First-principles data

gaseous MoHCl4, name: tetrachlorohydridomolybdenum
functional: ωB97M-V without VV10//ωB97X-D3(BJ)
dipole moment: 0.10 D